DFT results

Formula & Symmetry & Method & Result \\
\hline
triclinic LiAgH₂F₈ & P-1, No. 2 & r2SCAN+rVV10 & average atomic basin volume of lithium from Bader analysis 3.0 Å³; average atomic basin volume of silver from Bader analysis 9.7 Å³; average atomic basin volume of hydrogen from Bader analysis 1.3 Å³; average atomic basin volume of fluorine from Bader analysis 14.5 Å³ \\
orthorhombic ZrRhP & Pnma, No. 62 & r²SCAN & average atomic basin volume of zirconium from Bader analysis 13.0 Å³; average atomic basin volume of rhodium from Bader analysis 16.5 Å³; average atomic basin volume of phosphorus from Bader analysis 16.4 Å³ \\
tetragonal Hf₅Fe₄Zn & P4/mmm, No. 123 & r²SCAN & average atomic basin volume of hafnium from Bader analysis 14.4 Å³; average atomic basin volume of iron from Bader analysis 17.3 Å³; average atomic basin volume of zinc from Bader analysis 18.6 Å³ \\
Ba2RhPd3Ge4 & P-4m2 & r²SCAN & average atomic basin volume of barium from Bader analysis 24.5 Å³; average atomic basin volume of rhodium from Bader analysis 20.9 Å³; average atomic basin volume of palladium from Bader analysis 21.4 Å³; average atomic basin volume of germanium from Bader analysis 18.9 Å³ \\